Simulation summary

rVV10 gives HfOHI (R$\bar{3}$m, rhombohedral) a mean electron mass of 0.86 electron masses.

PBEsol+SOC predicts that MgTiRuIr (F$\bar{4}$3m, cubic) has a density of states within about 0.2 eV of the Fermi level of 0.727 states/eV per atom.

HSE06+D3(BJ) predicts that Ti$_2$Sn$_3$S$_7$Se$_3$ (P3m1, trigonal) has a mean electron mass of 0.78 electron masses.

PET-OMat-S (machine-learned potential) predicts that Lu2Ti2O7 (C2/m) (remark: without LO-TO splitting) has a top optical phonon of 835 cm⁻¹.

SG4 predicts that BaLuCuSe$_3$ (Cmcm, orthorhombic) has an elastic Debye temperature of 235.7 K.

hybrid DFT (HSE06) gives PtRhCuAl (P4$_2$/mmc, tetragonal) a volume of 13.3 Å³ per atom.

N12 gives SrCdZn$_2$Sn (Imm2, orthorhombic) a density of states within about 0.2 eV of the Fermi level of 0.383 states/eV per atom.

DFT (r2SCAN) predicts that BaSrCu$_4$ (P6/mmm, hexagonal) has a density of 5.703 g/cm³, a mean distance to the nearest neighbour of 2.752 Å, a lattice constant a of 4.285 Å, a lattice constant c of 8.775 Å and a mean distance from the Cu site to its 3 nearest neighbours of 2.474 Å.

PBEsol+SOC predicts that VTiRh6 (P4/mmm) has a density of states within about 0.2 eV of the Fermi level of 0.689 states/eV per atom.

LC-ωPBE gives HfZrTaNb$_5$S$_{12}$ (P1, triclinic) an energy of mixing from Zr2TaNb5S12 and Hf2TaNb5S12 in the P1 structure of 0.067 meV/atom.

DFT (PBEsol) predicts that Sr$_2$Ag$_2$SeTeF$_2$ (P4mm, tetragonal) has an elastic Debye temperature of 246.5 K.

hybrid DFT (HSE06) predicts that V$_6$AlSn (Amm2, orthorhombic) (remark: doubtful: it includes the strain energy of another functional's geometry) has an energy of formation of -0.20 eV per atom.

r2SCAN0 predicts that Al$_2$NP (Pmn2$_1$, orthorhombic) (+3% biaxial strain in the (001) plane, other dimensions held) has a theoretical smallest direct gap of 1.867 eV.

DFT (r2SCAN) predicts that lonsdaleite silicon (-1.5% biaxial strain in the (0001) plane) has a strain normal to the (0001) plane of 0.496 %.

hybrid DFT (HSE06) gives TaRuPtCu (Pmmm) a density of states within about 0.2 eV of the Fermi level of 0.128 states/eV per atom.

N12 predicts that CaTiIrIn (F$\bar{4}$3m, cubic) (remark: doubtful) has a hole mass (harmonic mean over directions) of 1.238 m_e.

WC gives CaSr3Zn2 (P4mm) a density of states within about 0.2 eV of the Fermi level of 0.813 states/eV per atom.

DFT (r2SCAN) gives LaOsSi$_3$ (I4mm, tetragonal) (-2% biaxial strain in the (001) plane) (remark: without LO-TO splitting) a top optical phonon of 408 cm⁻¹.

r2SCAN+rVV10 predicts that Re$_2$Se$_3$Te (P$\bar{6}$m2, hexagonal) (remark: without LO-TO splitting) has a top optical phonon of 266 cm⁻¹.

hybrid DFT (HSE06) gives MgTiF6 (R-3) (remark: doubtful) a volume of 14.3 Å³ per atom.

MACE-MPA-0 (machine-learned potential) predicts that Zn$_2$IBr$_3$ (P$\bar{4}$m2, tetragonal) has a lowest optical phonon at the zone centre (negative if imaginary) of -108.3 cm⁻¹.

hybrid DFT (HSE06) predicts that Sc$_2$O (Fddd, orthorhombic) has a volume of 15.5 Å³ per atom.

PET-OMat-S (machine-learned potential) predicts that potassium tin tribromide (KSnBr$_3$) (R3c, rhombohedral) has an energy of formation of -1.32 eV per atom.

DFT (LDA) predicts that BaSrC2O6 (Pm) has a volume of 13.6 Å³ per atom.